[r²SCAN] tetragonal AuPS4 (#132): ρ = 3.04 g/cc, energy above the lowest-energy combination of other phases = 16 meV/atom, E_coh per atom = 3.30 eV per atom
[HSE06] rock-salt YSb (Fm-3m): ρ = 5.89 g/cc; vs observed: density = 5.97 g/cm³ (298 K)
[r²SCAN] cristobalite-type germanium dioxide (#92): ρ = 3.94 g/cc, energy above the lowest-energy combination of other phases = 72 meV/atom, E_coh per atom = 4.93 eV per atom; vs observed: GeO2 (phase not stated): density = 4.25 g/cm³, cohesive energy = 5.01 eV per atom (heats of formation)
[r²SCAN] orthorhombic NbAl4 (#63): ρ = 4.21 g/cc, energy above the lowest-energy combination of other phases = 105 meV/atom, E_coh per atom = 4.44 eV per atom, total density of states (TDOS) at EF = 0.47 per eV per atom